| Formula | Symmetry | System | Method | Remark | Result |
|---|---|---|---|---|---|
| SrAg6Sn2 | P4/mmm | - | r2SCAN+SOC | - | electronic density of states near the Fermi level (within about 0.4 eV) 0.279 states/eV per atom |
| AlCrIn2O6 | R3, #146 | - | MACE-MPA-0 (machine-learned potential) | - | C44 83.54 GPa; Poisson's ratio (Voigt–Reuss–Hill average) 0.298 |
| BiInS2Te | Pm, #6 | - | LDA | doubtful | electron effective mass m* 0.28 mₑ |
| B4Ta3 | Immm, #71 | Sn atom occupying a Ta lattice site (7-fold site), 1 out of 15 | PET-OMAD-S (machine-learned potential) | - | substitutional energy 5.09 eV |
| FeNi5Pd2 | I4/mmm, #139 | - | PBEsol+DMFT | - | largest persistent d-electron local moment in the paramagnet 2.628 Bohr magnetons; largest unscreened (instantaneous) d-shell local moment 2.824 Bohr magnetons |
| Pt3W(100) slab | Pmmn, #59 | film 9.1 angstroms in thickness | HSE06 | doubtful: it includes the strain energy of another functional's geometry | γ_surf 2.17 J/m2 |
| MgP2Pd5Y | P4/mmm, #123 | neutral Mg vacancy, supercell of 36 atoms | PBEsol | - | electronic density of states near the Fermi level (within about 0.4 eV) 0.270 states/eV per atom |
| Zr6InC | R-3 | - | PBEsol | - | C33 185.5 GPa; C44 41.91 GPa; Poisson's ratio (Voigt–Reuss–Hill average) 0.326; polycrystalline longitudinal sound velocity 4.853 km/s; S-wave velocity of the polycrystalline material 2.463 km/s; θD from elastic constants 301.5 K |